Relaxed structures from a DFT study of Ti substituting for Ni at the coincidence interface of NiAl(110) with Ta-terminated WC-type TaN(0001)

They can include metastable forms and reference structures, such as a clean host or a free molecule. Learned potentials proposed many of the starting structures, and made any amorphous part.

A periodic cell (Al78N60Ni77Ta80Ti), relaxed in r2SCAN with the first 66 atoms held:
296
Lattice="-8.5906 8.0993 0 -5.7271 -12.149 0 -0.0582 0.4346 23.472" pbc="T T T"
Ni -6.718 -8.091 0.208
Ni -8.602 -3.862 0.227
Ni -9.191 -7.837 0.317
Ni -6.102 -4.305 0.259
Ni -3.56 -4.176 0.258
Ni -12.082 -3.805 0.308
Ni -11.728 -0.152 0.332
Ni -0.564 -0.095 0.284
Ni -8.913 0.208 0.302
Ni -9.167 4.173 0.252
Ni -5.968 4.305 0.345
Al -4.942 -9.923 0.364
Al -4.818 -6.424 0.356
Al -10.448 -5.653 0.384
Al -2.179 -2.166 0.442
Al -10.343 -2.115 0.378
Al -7.555 -1.764 0.414
Al -1.997 1.885 0.4
Al -10.459 2.085 0.374
Al -7.443 2.376 0.408
Al -7.668 6.096 0.378
Al -4.993 -2.033 0.492
Ni -3.462 -0.178 0.512
Ni -6.156 0.343 0.475
Al -4.598 2.141 0.517
Al -7.687 -6.005 0.758
N -4.347 -6.405 20.047
N -5.057 -9.253 20.054
N -7.192 -7.238 20.104
N -9.377 -5.212 20.108
N -6.496 -4.389 20.088
N -3.619 -3.574 20.053
N -11.529 -3.186 20.069
N -8.662 -2.391 20.101
N -5.774 -1.571 20.094
N -2.891 -0.736 20.09
N -10.801 -0.348 20.075
N -7.946 0.446 20.101
N -5.075 1.257 20.11
N -2.199 2.089 20.079
N -10.095 2.502 20.054
N -7.24 3.281 20.074
N -4.354 4.089 20.077
N -9.35 5.323 20.077
N -6.504 6.116 20.08
N -8.64 8.171 20.066
Ta -6.258 -10.439 21.516
Ta -8.389 -8.433 21.543
Ta -5.473 -7.631 21.539
Ta -10.57 -6.49 21.504
Ta -4.807 -4.744 21.475
Ta -12.706 -4.4 21.525
Ta -6.971 -2.798 21.55
Ta -4.045 -1.955 21.532
Ta -12.017 -1.556 21.528
Ta -1.183 -1.141 21.531
Ta -9.159 -0.771 21.541
Ta -11.3 1.288 21.519
Ta -8.502 2.066 21.524
Ta -5.632 2.887 21.543
Ta -10.563 4.123 21.522
Ta -7.689 4.861 21.549
Ta -7.681 -5.612 21.599
Ta -9.924 -3.611 21.555
Ta -6.274 0.002 21.598
Ta -3.388 0.92 21.597
Ni -3.376 -6.108 2.347
Al -13.42 -3.99 2.34
Ni -11.928 -1.972 2.321
Ni -6.317 -10.111 2.401
Al -4.821 -8.12 2.388
Ni -11.889 -5.934 2.376
Al -4.807 -4.059 2.41
Al -1.968 -4.044 2.378
Al -10.434 -3.923 2.373
Ni -8.956 -1.929 2.419
Al -1.971 -0.017 2.42
Al -10.432 0.052 2.369
Al -7.604 0.132 2.45
Ni -9.018 2.12 2.376
Al -7.608 4.179 2.381
Ni -9.13 6.11 2.38
Al -7.711 -8.074 2.47
Ni -6.165 -6.076 2.528
Al -7.576 -3.971 2.451
Ni -3.465 -2.017 2.508
Ni -6.223 -1.933 2.533
Al -4.811 0.067 2.52
Ni -3.351 2.046 2.525
Ni -6.156 2.149 2.506
Al -4.764 4.149 2.46
Ni -9.137 -5.998 2.574
Ni -11.93 -3.958 4.309
Ni -6.235 -8.043 4.448
Ni -9.044 -4 4.432
Ni -3.374 -3.981 4.431
Al -13.381 -1.968 4.361
Al -10.476 -1.961 4.382
Ni -11.91 0.019 4.381
Ni -0.519 0.034 4.376
Al -10.503 2.082 4.394
Ni -9.066 4.116 4.385
Al -7.637 6.131 4.402
Al -7.66 -10.077 4.48
Ni -9.11 -8.031 4.527
Al -10.548 -6.011 4.513
Al -7.658 -6.031 4.518
Al -4.754 -6.043 4.456
Ni -6.225 -4.031 4.477
Al -7.641 -1.968 4.506
Al -4.822 -1.974 4.535
Al -1.924 -1.988 4.454
Ni -3.376 0.031 4.512
Ni -9.05 0.071 4.453
Ni -6.229 0.072 4.542
Al -7.645 2.099 4.479
Al -4.784 2.078 4.541
Ni -6.206 4.109 4.484
Al -13.409 -3.976 6.281
Ni -6.196 -10.047 6.418
Al -4.745 -8.04 6.397
Ni -3.349 -5.984 6.436
Al -10.462 -3.99 6.36
Ni -11.918 -2.01 6.396
Al -10.511 0.053 6.423
Al -10.503 4.113 6.424
Al -7.646 -8.044 6.504
Ni -6.208 -6.045 6.507
Al -7.665 -4.014 6.529
Al -4.835 -3.983 6.456
Ni -9.081 -1.968 6.477
Ni -3.347 -1.975 6.498
Al -1.911 0.049 6.453
Al -7.675 0.05 6.545
Ni -9.105 2.079 6.471
Ni -3.339 2.078 6.529
Al -7.64 4.07 6.473
Ni -9.028 6.129 6.477
Ni -11.962 -6.013 6.577
Ni -9.124 -6.048 6.577
Ni -6.269 -1.96 6.567
Al -4.792 0.044 6.562
Ni -6.225 2.042 6.571
Al -4.803 4.066 6.565
Ni -6.104 -8.036 8.436
Ni -3.44 -3.965 8.365
Al -13.31 -1.912 8.402
Ni -11.923 0.099 8.402
Ni -0.418 0.078 8.385
Ni -9.098 3.983 8.429
Al -7.586 -10.061 8.497
Al -4.78 -5.983 8.508
Ti -12.01 -4.164 8.465
Al -10.524 -1.988 8.49
Al -1.878 -1.968 8.494
Ni -9.191 0.007 8.54
Ni -3.244 0.045 8.512
Al -10.58 2.044 8.472
Ni -9.004 -8.105 8.589
Al -10.469 -6.237 8.647
Al -7.607 -6.027 8.568
Ni -9.186 -4.062 8.553
Ni -6.235 -3.962 8.553
Al -7.717 -1.994 8.589
Al -4.773 -1.922 8.557
Ni -6.256 0.036 8.62
Al -7.713 1.98 8.552
Al -4.725 2.022 8.594
Ni -6.262 3.941 8.623
Al -7.778 5.897 8.607
Al -2.063 -4.064 10.208
Ni -6.036 -9.999 10.368
Al -4.6 -8.092 10.454
Al -7.345 -8.009 10.533
Al -13.713 -4.212 10.548
Ni -11.931 -2.464 10.51
Al -1.909 0.203 10.53
Ni -6.084 -5.921 10.601
Al -7.682 -4.044 10.573
Al -4.812 -3.671 10.555
Ni -6.401 -1.781 10.646
Al -10.629 -0.194 10.561
Al -4.657 -0.109 10.578
Al -7.844 0.194 10.595
Ni -6.025 1.865 10.637
Al -7.732 3.651 10.618
Al -4.734 4.086 10.61
Ni -8.85 -6.192 10.697
Ni -3.579 -5.87 10.679
Al -10.619 -4.5 10.65
Ni -9.202 -2.165 10.678
Ni -2.96 -1.908 10.69
Ni -3.203 2.193 10.658
Ni -9.092 5.69 10.739
Ni -6.536 5.9 10.687
Ni -9.652 1.984 10.769
Ta -6.29 -10.514 12.805
Ta -11.99 -1.501 12.849
Ta -10.54 4.102 12.837
Ta -8.513 -8.447 12.911
Ta -5.601 -7.634 12.893
Ta -10.543 -6.41 12.9
Ta -7.676 -5.654 12.9
Ta -4.842 -4.869 12.932
Ta -12.609 -4.379 12.902
Ta -9.78 -3.533 12.934
Ta -6.983 -2.778 12.909
Ta -4.189 -1.998 12.867
Ta -1.228 -1.187 12.872
Ta -9.119 -0.721 12.913
Ta -6.279 0.057 12.903
Ta -3.433 0.851 12.895
Ta -11.244 1.276 12.889
Ta -8.332 2.077 12.9
Ta -5.574 2.903 12.92
Ta -7.661 4.966 12.95
N -5.078 -9.268 14.323
N -3.645 -3.593 14.323
N -2.932 -0.771 14.326
N -2.224 2.07 14.33
N -10.051 2.478 14.33
N -9.353 5.328 14.337
N -8.631 8.155 14.321
N -7.235 -7.245 14.363
N -4.349 -6.44 14.358
N -9.344 -5.199 14.36
N -6.501 -4.407 14.363
N -11.48 -3.157 14.35
N -8.633 -2.352 14.38
N -5.795 -1.568 14.363
N -10.784 -0.34 14.357
N -7.913 0.462 14.379
N -5.071 1.271 14.361
N -7.207 3.311 14.387
N -4.364 4.121 14.38
N -6.474 6.145 14.369
Ta -6.261 -10.476 15.743
Ta -10.552 4.108 15.746
Ta -8.411 -8.453 15.78
Ta -5.549 -7.647 15.766
Ta -10.551 -6.414 15.788
Ta -7.692 -5.613 15.787
Ta -4.827 -4.806 15.773
Ta -12.698 -4.385 15.767
Ta -9.833 -3.58 15.788
Ta -6.972 -2.778 15.789
Ta -4.111 -1.971 15.763
Ta -11.987 -1.558 15.758
Ta -1.25 -1.155 15.756
Ta -9.119 -0.746 15.787
Ta -6.257 0.057 15.789
Ta -3.396 0.861 15.774
Ta -11.268 1.274 15.767
Ta -8.404 2.088 15.782
Ta -5.544 2.894 15.792
Ta -7.689 4.924 15.789
N -5.068 -9.26 17.199
N -7.216 -7.233 17.223
N -4.351 -6.426 17.204
N -9.357 -5.208 17.23
N -6.503 -4.401 17.224
N -3.629 -3.583 17.201
N -11.508 -3.179 17.214
N -8.643 -2.372 17.231
N -5.779 -1.564 17.226
N -2.916 -0.751 17.212
N -10.793 -0.348 17.213
N -7.926 0.459 17.229
N -5.063 1.266 17.231
N -2.202 2.077 17.211
N -10.077 2.492 17.204
N -7.214 3.294 17.228
N -4.351 4.101 17.227
N -9.364 5.325 17.206
N -6.497 6.136 17.22
N -8.645 8.16 17.199
Ta -6.259 -10.467 18.642
Ta -5.544 -7.631 18.649
Ta -4.828 -4.796 18.64
Ta -12.704 -4.398 18.65
Ta -11.989 -1.56 18.647
Ta -11.273 1.277 18.644
Ta -10.553 4.116 18.638
Ta -8.407 -8.448 18.664
Ta -10.556 -6.427 18.661
Ta -7.692 -5.614 18.685
Ta -9.842 -3.591 18.67
Ta -6.979 -2.778 18.672
Ta -4.107 -1.958 18.657
Ta -1.245 -1.15 18.651
Ta -9.126 -0.758 18.668
Ta -6.259 0.051 18.681
Ta -3.395 0.868 18.673
Ta -8.412 2.077 18.659
Ta -5.546 2.88 18.672
Ta -7.694 4.917 18.66

A slab (Al78N60Ni77Ta80Ti), relaxed in r2SCAN with the first 66 atoms held:
296
Lattice="-8.5906 8.0993 0 -5.7271 -12.149 0 0 0 34.22" pbc="T T F"
N -5.776 -12.077 13.678
N -7.926 -10.06 13.691
N -5.057 -9.253 13.666
N -7.192 -7.238 13.715
N -4.347 -6.405 13.658
N -9.377 -5.212 13.719
N -6.496 -4.389 13.7
N -3.619 -3.574 13.664
N -11.529 -3.186 13.681
N -8.662 -2.391 13.712
N -5.774 -1.571 13.706
N -2.891 -0.736 13.701
N -10.801 -0.348 13.687
N -7.946 0.446 13.712
N -5.075 1.257 13.721
N -10.095 2.502 13.665
N -7.24 3.281 13.685
N -4.354 4.089 13.689
N -9.35 5.323 13.689
N -6.504 6.116 13.692
Ta -6.258 -10.439 15.127
Ta -10.57 -6.49 15.116
Ta -4.807 -4.744 15.087
Ta -12.706 -4.4 15.136
Ta -1.972 -3.976 15.134
Ta -4.045 -1.955 15.143
Ta -12.017 -1.556 15.139
Ta -1.183 -1.141 15.142
Ta -11.3 1.288 15.13
Ta -8.502 2.066 15.136
Ta -8.389 -8.433 15.154
Ta -5.473 -7.631 15.151
Ta -7.681 -5.612 15.211
Ta -9.924 -3.611 15.167
Ta -6.971 -2.798 15.161
Ta -9.159 -0.771 15.153
Ta -6.274 0.002 15.209
Ta -3.388 0.92 15.209
Ta -5.632 2.887 15.154
Ta -7.689 4.861 15.161
Ni -6.776 -7.657 17.292
Ni -6.16 -3.87 17.343
Ni -3.618 -3.742 17.341
Ni -8.66 -3.427 17.311
Ni -9.226 4.608 17.335
Al -5 -9.488 17.447
Ni -9.249 -7.402 17.401
Al -4.876 -5.99 17.439
Ni -12.14 -3.371 17.392
Ni -11.786 0.283 17.415
Ni -0.622 0.339 17.368
Ni -8.971 0.642 17.386
Ni -6.026 4.74 17.429
Al -7.783 -9.829 17.483
Al -10.506 -5.218 17.467
Al -10.401 -1.681 17.462
Al -2.237 -1.731 17.526
Al -7.613 -1.33 17.498
Al -10.517 2.52 17.458
Al -7.501 2.811 17.491
Al -7.726 6.531 17.461
Al -5.051 -1.598 17.575
Ni -3.52 0.257 17.595
Ni -6.215 0.777 17.558
Al -4.656 2.576 17.6
Al -7.745 -5.571 17.841
Ti -6.11 -5.878 4.465
Ta -6.257 -10.472 6.498
Ta -8.409 -8.455 6.485
Ta -5.539 -7.66 6.525
Ta -10.552 -6.425 6.504
Ta -4.804 -4.777 6.538
Ta -12.699 -4.402 6.504
Ta -1.965 -3.99 6.498
Ta -9.835 -3.591 6.499
Ta -6.971 -2.782 6.48
Ta -4.114 -1.97 6.501
Ta -11.988 -1.566 6.496
Ta -1.25 -1.16 6.5
Ta -9.108 -0.749 6.504
Ta -6.268 0.051 6.51
Ta -3.405 0.868 6.504
Ta -11.26 1.268 6.481
Ta -8.406 2.074 6.505
Ta -5.537 2.881 6.507
Ta -7.688 4.91 6.497
Ta -7.732 -5.604 6.55
N -5.058 -9.282 7.977
N -7.215 -7.243 7.973
N -4.345 -6.429 7.966
N -9.395 -5.204 7.993
N -6.499 -4.393 7.973
N -3.611 -3.565 7.984
N -11.508 -3.184 7.968
N -8.647 -2.374 7.969
N -5.784 -1.562 7.972
N -2.918 -0.75 7.971
N -10.789 -0.35 7.962
N -0.055 0.053 7.966
N -7.928 0.458 7.977
N -5.067 1.269 7.978
N -2.207 2.079 7.967
N -10.072 2.484 7.963
N -7.213 3.294 7.971
N -4.354 4.1 7.971
N -9.358 5.321 7.966
N -6.499 6.127 7.97
Ta -6.263 -10.472 9.376
Ta -8.409 -8.447 9.38
Ta -5.545 -7.638 9.381
Ta -10.56 -6.426 9.384
Ta -7.696 -5.613 9.396
Ta -4.828 -4.799 9.382
Ta -12.705 -4.399 9.376
Ta -1.962 -3.99 9.374
Ta -9.843 -3.586 9.384
Ta -6.978 -2.778 9.381
Ta -4.113 -1.961 9.382
Ta -11.987 -1.563 9.375
Ta -1.249 -1.155 9.376
Ta -9.125 -0.754 9.382
Ta -6.262 0.056 9.39
Ta -3.398 0.87 9.385
Ta -11.272 1.273 9.37
Ta -8.409 2.08 9.38
Ta -5.546 2.889 9.385
Ta -7.693 4.915 9.377
N -5.782 -12.09 10.82
N -7.934 -10.066 10.828
N -5.067 -9.257 10.82
N -7.217 -7.23 10.835
N -4.35 -6.421 10.817
N -9.362 -5.211 10.837
N -6.505 -4.398 10.832
N -3.633 -3.579 10.82
N -11.509 -3.185 10.824
N -8.647 -2.376 10.832
N -5.785 -1.563 10.835
N -2.919 -0.747 10.83
N -10.793 -0.348 10.821
N -7.93 0.457 10.834
N -5.067 1.267 10.839
N -10.078 2.486 10.818
N -7.216 3.291 10.828
N -4.353 4.099 10.831
N -9.36 5.325 10.821
N -6.5 6.127 10.825
Ta -6.26 -10.466 12.259
Ta -8.408 -8.447 12.273
Ta -5.544 -7.629 12.262
Ta -10.557 -6.43 12.268
Ta -7.694 -5.613 12.293
Ta -4.83 -4.794 12.25
Ta -12.704 -4.401 12.26
Ta -1.963 -3.984 12.253
Ta -9.843 -3.593 12.277
Ta -6.981 -2.778 12.278
Ta -4.11 -1.956 12.27
Ta -11.988 -1.561 12.26
Ta -1.246 -1.15 12.266
Ta -9.126 -0.759 12.274
Ta -6.261 0.051 12.289
Ta -3.397 0.87 12.286
Ta -11.273 1.276 12.254
Ta -8.412 2.075 12.266
Ta -5.548 2.88 12.277
Ta -7.694 4.914 12.266
Ni -3.44 -5.669 19.433
Al -13.468 -3.559 19.446
Ni -11.997 -1.539 19.422
Ni -6.354 -9.678 19.488
Al -4.873 -7.681 19.484
Al -10.538 -7.563 19.538
Ni -11.949 -5.514 19.454
Al -4.86 -3.612 19.502
Al -2.031 -3.606 19.459
Al -10.515 -3.491 19.489
Ni -9.028 -1.498 19.508
Al -2.007 0.427 19.514
Al -10.504 0.482 19.459
Al -7.67 0.565 19.529
Ni -9.093 2.555 19.455
Al -7.677 4.612 19.459
Ni -9.189 6.549 19.457
Al -7.743 -7.632 19.56
Ni -6.209 -5.628 19.623
Al -7.64 -3.533 19.557
Ni -3.511 -1.569 19.585
Ni -6.282 -1.494 19.617
Al -4.858 0.509 19.598
Ni -3.38 2.487 19.6
Ni -6.212 2.582 19.57
Ni -9.187 -5.554 19.661
Al -4.842 -9.632 21.497
Ni -6.259 -7.594 21.549
Ni -12.017 -3.537 21.475
Ni -3.417 -3.531 21.52
Al -10.561 -1.536 21.501
Al -1.975 -1.538 21.535
Ni -11.981 0.472 21.479
Ni -9.137 0.498 21.532
Ni -0.548 0.492 21.518
Al -10.576 2.518 21.495
Al -7.716 2.535 21.532
Ni -9.148 4.544 21.462
Ni -6.278 4.535 21.522
Al -7.712 6.574 21.488
Al -7.69 -9.626 21.576
Ni -9.136 -7.579 21.59
Al -10.604 -5.565 21.585
Al -7.681 -5.578 21.606
Al -4.802 -5.591 21.581
Ni -9.127 -3.57 21.552
Ni -6.248 -3.569 21.585
Al -7.708 -1.53 21.586
Al -4.854 -1.524 21.607
Ni -6.283 0.516 21.6
Ni -3.401 0.488 21.59
Al -4.827 2.528 21.59
Al -10.591 -3.562 23.542
Al -1.962 -3.551 23.531
Al -13.428 -3.55 23.535
Ni -11.999 -1.529 23.549
Al -10.575 0.494 23.536
Ni -9.144 2.51 23.55
Al -7.726 4.541 23.53
Ni -6.245 -9.618 23.57
Al -7.686 -7.594 23.588
Al -4.816 -7.594 23.553
Ni -12.043 -5.591 23.559
Ni -9.131 -5.582 23.62
Ni -3.395 -5.566 23.595
Al -7.707 -3.558 23.587
Al -4.816 -3.548 23.59
Ni -9.162 -1.543 23.573
Ni -6.274 -1.532 23.609
Ni -3.38 -1.512 23.594
Al -7.723 0.485 23.577
Al -4.837 0.502 23.596
Al -1.956 0.511 23.573
Ni -6.295 2.514 23.576
Ni -3.402 2.539 23.595
Al -4.863 4.546 23.571
Ni -9.128 6.577 23.551
Ni -6.247 -5.565 23.672
Ni -6.253 -11.624 25.575
Al -7.698 -9.612 25.602
Al -4.826 -9.615 25.589
Ni -9.156 -7.588 25.566
Ni -6.245 -7.599 25.572
Al -10.617 -5.587 25.57
Ni -12.014 -3.551 25.562
Ni -9.17 -3.579 25.56
Ni -6.264 -3.544 25.582
Ni -3.364 -3.549 25.567
Al -10.579 -1.535 25.583
Al -7.722 -1.542 25.602
Al -4.821 -1.527 25.615
Al -1.95 -1.517 25.594
Ni -11.978 0.511 25.562
Ni -9.152 0.487 25.574
Ni -6.287 0.472 25.584
Ni -3.389 0.502 25.58
Al -10.537 2.524 25.572
Al -7.712 2.506 25.584
Al -4.854 2.516 25.596
Ni -9.128 4.545 25.557
Ni -6.307 4.533 25.562
Al -7.719 6.576 25.581
Al -7.67 -5.579 25.707
Al -4.845 -5.565 25.703
Ni -6.258 -9.545 27.519
Ni -12.036 -5.575 27.506
Ni -9.258 -5.586 27.485
Ni -3.282 -5.569 27.501
Ni -6.278 -1.608 27.521
Ni -11.982 -1.528 27.507
Ni -9.167 -1.532 27.506
Ni -3.351 -1.507 27.513
Ni -9.112 2.509 27.511
Ni -6.298 2.501 27.506
Ni -3.443 2.509 27.503
Ni -9.113 6.592 27.516
Al -7.757 -7.599 27.637
Al -4.784 -7.58 27.645
Al -7.762 -3.568 27.639
Al -4.771 -3.55 27.641
Al -10.595 -3.555 27.707
Al -13.438 -3.52 27.697
Al -1.937 -3.539 27.71
Al -10.552 0.491 27.714
Al -7.697 0.459 27.696
Al -4.851 0.468 27.685
Al -1.954 0.535 27.69
Al -7.71 4.542 27.697
Al -4.877 4.532 27.695

A slab (Al78N60Ni77Ta80Ti), relaxed in r2SCAN with the first 66 atoms held:
296
Lattice="-8.5906 8.0993 0 -5.7271 -12.149 0 0 0 34.22" pbc="T T F"
N -5.776 -12.077 13.678
N -7.926 -10.06 13.691
N -5.057 -9.253 13.666
N -7.192 -7.238 13.715
N -4.347 -6.405 13.658
N -9.377 -5.212 13.719
N -6.496 -4.389 13.7
N -3.619 -3.574 13.664
N -11.529 -3.186 13.681
N -8.662 -2.391 13.712
N -5.774 -1.571 13.706
N -2.891 -0.736 13.701
N -10.801 -0.348 13.687
N -7.946 0.446 13.712
N -5.075 1.257 13.721
N -10.095 2.502 13.665
N -7.24 3.281 13.685
N -4.354 4.089 13.689
N -9.35 5.323 13.689
N -6.504 6.116 13.692
Ta -6.258 -10.439 15.127
Ta -10.57 -6.49 15.116
Ta -4.807 -4.744 15.087
Ta -12.706 -4.4 15.136
Ta -1.972 -3.976 15.134
Ta -4.045 -1.955 15.143
Ta -12.017 -1.556 15.139
Ta -1.183 -1.141 15.142
Ta -11.3 1.288 15.13
Ta -8.502 2.066 15.136
Ta -8.389 -8.433 15.154
Ta -5.473 -7.631 15.151
Ta -7.681 -5.612 15.211
Ta -9.924 -3.611 15.167
Ta -6.971 -2.798 15.161
Ta -9.159 -0.771 15.153
Ta -6.274 0.002 15.209
Ta -3.388 0.92 15.209
Ta -5.632 2.887 15.154
Ta -7.689 4.861 15.161
Ni -6.776 -7.657 17.292
Ni -6.16 -3.87 17.343
Ni -3.618 -3.742 17.341
Ni -8.66 -3.427 17.311
Ni -9.226 4.608 17.335
Al -5 -9.488 17.447
Ni -9.249 -7.402 17.401
Al -4.876 -5.99 17.439
Ni -12.14 -3.371 17.392
Ni -11.786 0.283 17.415
Ni -0.622 0.339 17.368
Ni -8.971 0.642 17.386
Ni -6.026 4.74 17.429
Al -7.783 -9.829 17.483
Al -10.506 -5.218 17.467
Al -10.401 -1.681 17.462
Al -2.237 -1.731 17.526
Al -7.613 -1.33 17.498
Al -10.517 2.52 17.458
Al -7.501 2.811 17.491
Al -7.726 6.531 17.461
Al -5.051 -1.598 17.575
Ni -3.52 0.257 17.595
Ni -6.215 0.777 17.558
Al -4.656 2.576 17.6
Al -7.745 -5.571 17.841
Ta -6.259 -10.475 6.5
Ta -8.407 -8.45 6.505
Ta -5.544 -7.639 6.5
Ta -10.553 -6.427 6.505
Ta -7.692 -5.615 6.506
Ta -4.828 -4.804 6.499
Ta -12.701 -4.402 6.5
Ta -1.963 -3.994 6.498
Ta -9.837 -3.592 6.505
Ta -6.975 -2.78 6.507
Ta -4.111 -1.969 6.503
Ta -11.984 -1.566 6.499
Ta -1.247 -1.16 6.501
Ta -9.12 -0.757 6.504
Ta -6.258 0.053 6.508
Ta -3.396 0.865 6.506
Ta -11.269 1.269 6.497
Ta -8.405 2.078 6.502
Ta -5.542 2.887 6.507
Ta -7.689 4.913 6.501
N -5.781 -12.094 7.969
N -7.931 -10.069 7.974
N -5.066 -9.259 7.968
N -7.216 -7.233 7.973
N -4.351 -6.424 7.966
N -12.224 -6.021 7.971
N -9.362 -5.211 7.976
N -6.501 -4.399 7.974
N -3.635 -3.587 7.968
N -11.508 -3.186 7.97
N -8.646 -2.376 7.975
N -5.784 -1.565 7.977
N -2.919 -0.753 7.973
N -10.792 -0.351 7.968
N -7.929 0.458 7.974
N -5.067 1.268 7.978
N -10.076 2.485 7.966
N -7.213 3.293 7.973
N -4.351 4.103 7.975
N -9.36 5.32 7.968
Ta -6.262 -10.47 9.374
Ta -8.41 -8.447 9.382
Ta -5.547 -7.635 9.374
Ta -10.557 -6.425 9.381
Ta -7.695 -5.612 9.385
Ta -4.831 -4.799 9.372
Ta -12.704 -4.398 9.375
Ta -1.966 -3.99 9.37
Ta -9.841 -3.589 9.382
Ta -6.979 -2.777 9.384
Ta -4.115 -1.965 9.379
Ta -11.989 -1.562 9.373
Ta -1.25 -1.155 9.376
Ta -9.125 -0.754 9.381
Ta -6.262 0.056 9.387
Ta -3.399 0.868 9.385
Ta -11.273 1.273 9.37
Ta -8.409 2.08 9.377
Ta -5.547 2.889 9.383
Ta -7.693 4.916 9.376
N -5.781 -12.09 10.819
N -7.933 -10.067 10.828
N -5.068 -9.255 10.818
N -7.217 -7.228 10.832
N -4.352 -6.42 10.814
N -9.36 -5.211 10.834
N -6.506 -4.399 10.83
N -3.635 -3.581 10.817
N -11.51 -3.185 10.824
N -8.649 -2.376 10.832
N -5.784 -1.563 10.834
N -2.918 -0.748 10.829
N -10.794 -0.349 10.821
N -7.93 0.457 10.832
N -5.067 1.267 10.838
N -10.078 2.487 10.816
N -7.216 3.291 10.827
N -4.353 4.099 10.83
N -9.361 5.325 10.82
N -6.5 6.127 10.824
Ta -4.83 -4.795 12.248
Ta -6.259 -10.466 12.258
Ta -8.408 -8.447 12.273
Ta -5.545 -7.629 12.26
Ta -10.557 -6.43 12.266
Ta -7.694 -5.613 12.291
Ta -12.704 -4.4 12.26
Ta -1.963 -3.984 12.252
Ta -9.843 -3.593 12.276
Ta -6.981 -2.778 12.278
Ta -4.11 -1.957 12.269
Ta -11.989 -1.561 12.259
Ta -1.246 -1.15 12.265
Ta -9.127 -0.759 12.273
Ta -6.261 0.051 12.288
Ta -3.397 0.869 12.285
Ta -11.273 1.277 12.253
Ta -8.413 2.075 12.265
Ta -5.548 2.88 12.276
Ta -7.694 4.914 12.265
Ni -3.437 -5.674 19.43
Al -13.468 -3.562 19.445
Ni -11.997 -1.54 19.42
Ni -6.353 -9.68 19.489
Al -4.874 -7.683 19.483
Al -10.54 -7.568 19.541
Ni -11.949 -5.515 19.456
Al -4.858 -3.614 19.502
Al -2.031 -3.607 19.463
Al -10.515 -3.493 19.488
Ni -9.029 -1.501 19.506
Al -2.007 0.424 19.514
Al -10.504 0.48 19.459
Al -7.672 0.563 19.529
Ni -9.094 2.551 19.459
Al -7.678 4.609 19.462
Ni -9.186 6.547 19.457
Al -7.746 -7.635 19.559
Ni -6.209 -5.63 19.619
Al -7.64 -3.534 19.556
Ni -3.511 -1.57 19.589
Ni -6.281 -1.496 19.618
Al -4.86 0.507 19.598
Ni -3.381 2.484 19.604
Ni -6.215 2.579 19.572
Ni -9.192 -5.556 19.657
Al -4.846 -9.637 21.495
Ni -6.26 -7.598 21.546
Ni -12.016 -3.542 21.471
Ni -3.42 -3.529 21.526
Al -10.561 -1.54 21.494
Al -1.975 -1.543 21.536
Ni -11.983 0.466 21.479
Ni -9.139 0.493 21.531
Ni -0.543 0.478 21.513
Al -10.577 2.517 21.498
Al -7.725 2.532 21.539
Ni -9.148 4.543 21.469
Ni -6.278 4.525 21.53
Al -7.704 6.566 21.493
Al -7.685 -9.633 21.579
Ni -9.134 -7.591 21.594
Al -10.604 -5.574 21.587
Al -7.689 -5.584 21.594
Al -4.794 -5.595 21.571
Ni -9.127 -3.573 21.551
Ni -6.248 -3.575 21.581
Al -7.705 -1.534 21.585
Al -4.86 -1.527 21.61
Ni -6.289 0.518 21.598
Ni -3.401 0.483 21.589
Al -4.827 2.523 21.593
Al -13.419 -3.562 23.533
Al -10.583 -3.572 23.538
Al -1.968 -3.553 23.538
Ni -12.002 -1.539 23.529
Al -10.584 0.492 23.534
Al -7.725 4.535 23.537
Ni -9.12 6.572 23.548
Ni -6.239 -9.622 23.581
Al -7.676 -7.606 23.598
Al -4.823 -7.6 23.561
Ni -12.021 -5.6 23.582
Ni -9.133 -5.595 23.618
Ni -6.248 -5.572 23.608
Ni -3.397 -5.565 23.596
Al -7.703 -3.565 23.593
Al -4.829 -3.55 23.599
Ni -9.161 -1.544 23.555
Ni -6.282 -1.544 23.622
Ni -3.388 -1.509 23.592
Al -7.732 0.483 23.577
Al -4.844 0.494 23.593
Al -1.949 0.502 23.567
Ni -9.163 2.506 23.572
Ni -6.303 2.505 23.576
Ni -3.394 2.52 23.596
Al -4.856 4.534 23.578
Al -10.581 -1.544 25.546
Ni -6.237 -11.649 25.565
Al -7.688 -9.632 25.605
Al -4.816 -9.635 25.586
Ni -9.146 -7.618 25.573
Ni -6.241 -7.595 25.634
Al -10.57 -5.604 25.62
Al -7.687 -5.589 25.642
Al -4.834 -5.571 25.638
Ni -11.994 -3.577 25.557
Ni -9.168 -3.574 25.561
Ni -6.274 -3.566 25.643
Ni -3.374 -3.536 25.572
Al -7.735 -1.539 25.601
Al -4.831 -1.525 25.618
Al -1.939 -1.522 25.578
Ni -11.983 0.49 25.563
Ni -9.175 0.494 25.569
Ni -6.303 0.477 25.576
Ni -3.389 0.492 25.568
Al -10.581 2.525 25.621
Al -7.726 2.506 25.59
Al -4.863 2.502 25.584
Ni -9.137 4.535 25.56
Ni -6.296 4.524 25.567
Al -7.704 6.557 25.587
Ni -6.239 -9.65 27.518
Ni -12.015 -5.604 27.517
Ni -11.938 -1.577 27.487
Ni -9.218 -1.501 27.486
Ni -6.299 -1.526 27.521
Ni -3.321 -1.485 27.491
Ni -9.134 2.518 27.522
Ni -6.301 2.499 27.504
Ni -3.469 2.467 27.486
Ni -9.108 6.573 27.512
Ni -9.092 -5.604 27.566
Ni -3.456 -5.569 27.58
Al -7.787 -7.742 27.702
Al -4.737 -7.728 27.708
Al -13.411 -3.563 27.691
Al -10.577 -3.598 27.697
Al -1.95 -3.551 27.696
Al -7.816 -3.442 27.7
Al -4.735 -3.417 27.704
Al -10.575 0.517 27.704
Al -7.726 0.482 27.689
Al -4.856 0.468 27.678
Al -1.948 0.514 27.684
Al -7.71 4.532 27.7
Al -4.862 4.522 27.684
Ti -6.263 -5.576 28.018
